Zr4Sb3 [I-43d], (310) facet
functional: RPBE
adsorption energy of atomic hydrogen at the GGA-RPBE level: -0.97 eV

tetradymite (Bi14Te13S8)
functional: r2SCAN+rVV10
magnetic moment: 0.00 μB/atom